Simulation summary

Task: estimate the PBEsol result for monoclinic AlGaO$_{3}$ (+3% axial strain in the [010] direction).
Answer: harmonic mean of the directional hole effective masses 5.545 m_e

Task: estimate the rev-vdW-DF2 result for ordered GeS$_{0.25}$Se$_{0.75}$ (space group Pm, monoclinic) ((001) plane strained biaxially by -2.4%) (remark: doubtful: the gap is so narrow that the bands may be inverted).
Answer: harmonic mean of the directional hole effective masses 0.289 m_e

Task: estimate the PBEsol result for MgSrBr$_{4}$ (space group P4/mmm, tetragonal).
Answer: harmonic mean of the directional hole effective masses 0.764 m_e

Task: estimate the PBE result for AgLi$_{2}$Cl$_{3}$ (space group Immm, orthorhombic) ((100) biaxial strain, ε$_{∥}$ = +2.4%, ε$_{⊥}$ = 0) (remark: doubtful).
Answer: harmonic mean of the directional hole effective masses 1.371 m_e

Task: estimate the PBE result for Zn$_{3}$Cd$_{2}$MgO$_{6}$ (space group P3m1, trigonal) ((0001) biaxial strain, ε$_{∥}$ = +2%, ε$_{⊥}$ = 0).
Answer: harmonic mean of the directional hole effective masses 0.520 m_e

Q: What does r²SCAN give for sodium disilicate (space group Ccc2, orthorhombic) ((001) plane strained biaxially by +1%) (remark: doubtful)?
A: The harmonic mean of the directional hole effective masses is 3.853 m_e.

Task: estimate the PBEsol result for In$_{3}$P$_{2}$As (space group Pmm2, orthorhombic) ((001) plane strained biaxially by -2%) (remark: doubtful: the gap is so narrow that the bands may be inverted).
Answer: harmonic mean of the directional hole effective masses 0.053 m_e

Q: What does LDA give for ordered In$_{0.5}$Al$_{0.5}$Sb$_{0.25}$As$_{0.75}$ (space group Pm, monoclinic) (remark: doubtful)?
A: The harmonic mean of the directional hole effective masses is 0.091 m_e.

Q: What does PBE give for alpha-silicon nitride (+1.6% axial strain in the [11$\bar{2}$0] direction) (remark: doubtful)?
A: The harmonic mean of the directional hole effective masses is 1.395 m_e.

Q: What does LAK give for Pb$_{6}$SeTe$_{5}$ (space group P$\bar{3}$m1, trigonal) (+1% axial strain in the [11$\bar{2}$0] direction) (remark: doubtful)?
A: The harmonic mean of the directional hole effective masses is 0.135 m_e.

Task: estimate the PBEsol result for Zn$_{3}$Cd$_{3}$BeSe$_{7}$ (space group R3m, rhombohedral).
Answer: harmonic mean of the directional hole effective masses 0.251 m_e

Task: estimate the PBEsol result for calcium titanate (space group Pm$\bar{3}$m, cubic) (at the lattice parameters of CaSnO$_{3}$) (remark: doubtful).
Answer: harmonic mean of the directional hole effective masses 1.245 m_e

Task: estimate the rVV10 result for Pb$_{3}$SeO$_{6}$ (space group Cmcm, orthorhombic) (at the lattice parameters of Pb$_{3}$SO$_{6}$) (remark: doubtful).
Answer: harmonic mean of the directional hole effective masses 1.724 m_e

Q: What does PBEsol give for SnTiSr$_{2}$O$_{6}$ (space group P4/mmm, tetragonal) (under 2 GPa pressure) (remark: doubtful)?
A: The harmonic mean of the directional hole effective masses is 1.062 m_e.

Q: What does PBEsol give for Li5AgO2S (space group P4/mmm) (+0.75% uniaxial strain along [100])?
A: The harmonic mean of the directional hole effective masses is 1.129 m_e, the energy relative to the unstrained structure is 0.108 meV/atom and the tension-positive uniaxial stress is 0.659 GPa.

Task: estimate the r²SCAN result for scandium aluminate (space group P6$_{3}$/mmc, hexagonal).
Answer: harmonic mean of the directional hole effective masses 1.122 m_e

Task: estimate the PBEsol result for In$_{2}$Sc$_{2}$YN$_{5}$ (space group R$\bar{3}$m, rhombohedral).
Answer: harmonic mean of the directional hole effective masses 0.414 m_e

Task: estimate the revPBE result for AlScYN$_{3}$ (space group I4mm, tetragonal).
Answer: harmonic mean of the directional hole effective masses 0.401 m_e

Q: What does LDA give for cubic LAO ((001) plane strained biaxially by +1.6%) (remark: doubtful)?
A: The harmonic mean of the directional hole effective masses is 0.893 m_e.

Q: What does LAK give for a sheet of BiSb5Se9 (+2.4% uniaxial strain in its plane, at right angles to a shortest lattice vector) (remark: doubtful)?
A: The harmonic mean of the directional hole effective masses is 0.588 m_e.

Task: estimate the PBE result for ordered Na$_{0.25}$Li$_{1.75}$O (space group Cm, monoclinic) ((010) plane strained biaxially by -0.5%) (remark: doubtful).
Answer: harmonic mean of the directional hole effective masses 1.918 m_e

Q: What does PBE give for BaSnHfTiO6 (space group F-43m)?
A: The harmonic mean of the directional hole effective masses is 0.822 m_e.

Task: estimate the PBE result for Zr$_{2}$PbBaO$_{6}$ (space group Pmm2, orthorhombic) (-3.6% axial strain in the [100] direction) (remark: doubtful).
Answer: harmonic mean of the directional hole effective masses 1.503 m_e

Q: What does PBEsol give for ordered Zr$_{0.75}$Hf$_{0.25}$O$_{2}$ (space group Pmm2, orthorhombic) (-1.5% axial strain in the [100] direction) (remark: doubtful)?
A: The harmonic mean of the directional hole effective masses is 1.176 m_e.